DFT results

formula, symmetry, case, theory, mean distance to the nearest neighbour [Å], mean distance from the Zr site to its 8 nearest neighbours [Å]
ZrTlAlAs₂, "P-4m2, #115", on the lattice of TiTlAlAs2, DFT (PBEsol), 2.711, 2.717